Simulation summary

compound  space group  functional  total magnetic moment per atom [μB/atom]
Li2MnS2  I4/mmm  r2SCAN+rVV10  0.0